DFT results

## tetragonal CuAl2 (I4/mcm, tetragonal), substrate-free layer, 0.8 nm thick, parallel to the (100) plane, 8 atomic layers, Al termination on both faces, as-cut d_12 = 1.09 Å to the subsurface Al layer, ordered O overlayer on the top face, coverage 3.5 atoms nm⁻², T = 300 K, I ∥ [001]
DFT-r2SCAN results
remark: not checked against measurements; partly reconstructed from the ideal cut
ballistic conductance per width: 4.90 G₀/nm
ballistic conductance per cross-sectional area: 0.475 ×10¹⁵ S/m²
ratio to the bulk's ballistic conductance per area: 0.426
ratio to the bulk's conductivity (at the same constant relaxation time): 0.264
ratio to the clean film's ballistic conductance (along the same crystal direction): 0.599

## cubic RhAl (Pm-3m, cubic), substrate-free layer, 5.05 nm thick, parallel to the (110) plane, conduction along [1-10] at 300 K, 24 atomic planes thick
PBEsol + non-self-consistent spin-orbit coupling on rescaled r²SCAN geometries results
remark: not checked against measurements
ballistic conductance per width (Fermi level shifted by -0.2 eV): 22.4 G₀/nm
ballistic conductance per width (Fermi level shifted by -0.1 eV): 22.8 G₀/nm
ballistic conductance per width (Fermi level shifted by +0.1 eV): 26.8 G₀/nm
ballistic conductance per width (Fermi level shifted by +0.2 eV): 31.5 G₀/nm